We ran r²SCAN on the 119Sn Mössbauer spectrum of MnNi9Sn2 (P4/mmm) and found that its Sn IS vs. CaSnO3 or SnO2 is 1.39 mm/s, its Sn Mössbauer ΔEQ is -0.07 mm/s, its Vzz at the Sn nucleus is 0.80 ×10²¹ V/m² and its EFG asymmetry parameter η at the Sn site is 0.00.
When Cu2Au2Ge (C2/m) is calculated with r²SCAN, the mean Bader effective charge QB of Cu is 0.25 e, the mean Bader effective charge QB of Au is -0.43 e and the mean Bader effective charge QB of Ge is 0.35 e.
We ran r²SCAN+U on Ba2Co4Nd2O11 (P2/m) and found that its C46 is -0.7 GPa.
When HgS4Y2 (Fd-3m) is calculated with r²SCAN+rVV10, the average QTAIM atomic volume of Y is 14.3 Å3, the average QTAIM atomic volume of Hg is 25.7 Å3 and the average QTAIM atomic volume of S is 30.6 Å3.
When In7Se10 (R32) is calculated with r²SCAN, the bandgap (r2SCAN, SOC not included) is 1.52 eV.
We ran r²SCAN on YScCTe (P-3m1) and found that its volume per atom is 20.3 Å³ per atom.
We ran r²SCAN+U on Co2Na2O6Te (C2/m) and found that its electron effective mass along b is 0.45 m₀, its electron effective mass me* at 2° from a is 0.48 m₀ and its effective mass of electrons at an angle of 2° to the normal of the ab plane is 0.73 m₀.
When Ga4InIr3Sr2 (P-4m2) is calculated with r²SCAN, the average QTAIM atomic volume of Sr is 17.7 Å3, the average QTAIM atomic volume of Ir is 26.7 Å3, the average QTAIM atomic volume of In is 20.7 Å3 and the average QTAIM atomic volume of Ga is 15.9 Å3.